Computed values

Task: estimate the r2SCAN+SOC result for hcp Cu in P63/mmc.
Answer: density of states within about 0.2 eV of the Fermi energy 0.307 states/eV per atom

Q: What does PBEsol give for Rb3O4F in I4/mmm?
A: The calculated electronic band gap is 0.00 eV.

Task: estimate the r2SCAN result for MnReB8 in P2/m.
Answer: polycrystalline longitudinal elastic wave velocity vl 9.262 km/s, transverse sound velocity vt of the polycrystalline aggregate 5.790 km/s and Debye temperature from elastic constants 959.0 K

Q: What does LDA give for Fe2PtCoNi4 in P4/mmm?
A: The orbital moment m_orb of the most strongly magnetic element is 0.080 Bohr magnetons, the νH is 0.300, the polycrystalline longitudinal elastic wave velocity vl is 5.964 km/s, the transverse sound velocity vt of the polycrystalline aggregate is 3.187 km/s and the Debye temperature from elastic constants is 477.8 K.

Task: estimate the r2SCAN result for RbAu3S2 in C2/m.
Answer: average distance from the Au site to its first coordination shell 3.031 Å

Q: What does r2SCAN give for CsPbInCl6 in P312 (under biaxial strain of -0.75% in the (0001) plane)?
A: The strain energy per atom is 0.367 meV per atom and the mean in-plane stress σ∥ (positive = tensile) is -0.183 GPa.

Task: estimate the r2SCAN result for Ti5MnRh4 in P4/mmm.
Answer: enthalpy of formation -0.71 eV per atom

Task: estimate the HSE06 result for Ti5MoCu4 in P4/mmm (with the lattice vectors of Ti5MoRu4).
Answer: calculated electronic band gap 0.00 eV

Task: estimate the PBEsol result for K4CuAgSbBi in Cm (uniaxially strained by +1% along [001]).
Answer: directionally averaged hole effective mass (harmonic mean) 1.285 m0, strain energy per atom 0.144 meV per atom and uniaxial stress (tension positive) 0.175 GPa

Q: What does PBEsol give for GaAlPAs in P3m1 (-1.5% biaxial strain in the (0001) plane) (remark: doubtful)?
A: The relative permittivity εr (electronic contribution, averaged over directions) is 10.33 and the direction-averaged n(0) is 3.214.

In the lab, unstrained MnAl (τ, P4/mmm) shows an ordered moment of 1.94 μB (for Mn).
Task: estimate the r2SCAN-L result for MnAl in Pm-3m (under biaxial strain of -0.5% in the (110) plane).
Answer: density of states within about 0.2 eV of the Fermi energy 0.983 states/eV per atom, mean Fermi speed 2.707 10⁵ m/s, spin polarization around the Fermi energy -79.42 %, maximum local spin moment 1.982 Bohr magnetons, strain energy per atom 0.220 meV per atom and mean in-plane stress σ∥ (positive = tensile) -0.867 GPa

Task: estimate the HISS result for Nb3Mo13 in Amm2.
Answer: calculated electronic band gap 0.00 eV